{"compound": "Cd₄TeSSe₂", "space_group": "No. 156", "system": "2 + 2 superlattice", "method": "DFT (r2SCAN)", "calculated band gap [eV]": 0.39}